## anorpiment (As2S3)
r2SCAN+D4 results
magnetic moment per atom: 0.00 μ_B/atom